Calculated properties

* amorphous ternary oxide containing indium and gallium in a mole ratio of 1 to 1, In atom (bonded to 5 O; to 6 O without the defect; 2.44 Å from the defect) at an O vacancy (charge +2; the missing O was bonded to 3 In; nearest metals In at 1.9 Å, In at 2.3 Å, In at 2.4 Å, In at 3.1 Å and Ga at 3.2 Å): HSE06 on r2SCAN geometries (remark: such values missed their lab check, which had only other elements; a learned potential made the glass) nuclear quadrupole interaction constant C_Q(¹¹⁵In) -191 MHz
* clean strained Ge(001)-(2×1), ε_∥ = −1.5%, reaction PH3(g) → PH2* + H* (dissociative adsorption) at the two atoms of one dimer (bare Ge and bare Ge), periodic surface cell, 2.48 nm²: r2SCAN+rVV10 (remark: not checked against measurements) binding energy before reaction (negative if bound) -1.05 eV, reaction energy ΔE, separated reactants → product -1.56 eV
* sulfur–calcium neutral-atom pair in isolation, lowest state found, referenced to the free atoms: scalar-relativistic CCSD(T) (remark: not checked against measurements; less sure, as one determinant describes the pair poorly) potential energy of interaction with the atoms 1.3 Å apart 23.81 eV
* bare Si(001)-2×1 surface, reaction SiH4(g) → SiH3* + H* (dissociative adsorption) at neighbouring atoms of two dimers in one row (bare Ge and bare Ge), periodic surface cell, 2.36 nm²: transition-state theory on rev-vdW-DF2//r2SCAN+rVV10 (remark: r2SCAN+rVV10 missed its lab check on barriers; a state with two lone dangling bonds may have a lower, spin-polarized form) log10 r (r in s⁻¹ per free site), from the gas phase at 1 Torr and 400 °C 0.8, log10 r (r in s⁻¹ per free site), from the gas phase at 1 Torr and 600 °C 1.3, log10 r (r in s⁻¹ per free site), from the gas phase at 1 Torr and 800 °C 1.7, log10 r (r in s⁻¹ per free site), from the gas phase at 1 Torr and 1000 °C 2.0, common logarithm of the rate constant in s⁻¹ for the adsorbed reactant to cross the barrier at 400 °C 8.0, common logarithm of the rate constant in s⁻¹ for the adsorbed reactant to cross the barrier at 600 °C 8.9